DFT results

According to HSE06, an O vacancy in an W(110)-electrode stack of amorphous Al₂O₃ holding 6.2 more O per nm² (interface #2, 9.5 Å from the electrode's outermost atomic layer, in amorphous Al₂O₃, CN = 3 (Al), 8.8×10¹³/cm²) (remark: one site in one model) has a charge state at the electrode Fermi level of 0.00 e, a ΔN_Bader of the electrode due to the defect (positive for electrons gained) of 0.01 and a minimum Al–Al separation across the vacancy of 2.79 Å.
At the r2SCAN+rVV10 level, SiH2(NMe2)2 adsorbed on bare Si(100), with buckled dimers (p(2×2)) (molecular adsorption, coverage 0.85 nm⁻²) (remark: partly dissociated, with a bond stretched by over 18%) shows a nearest adsorbate Si–surface Si bond distance of 2.38 Å, a shortest N_ads–Si_surf bond distance of 1.87 Å, a largest adsorption-induced change in Si-N bond length of 0.432 Å and a largest adsorption-induced change in C-N bond length of 0.032 Å.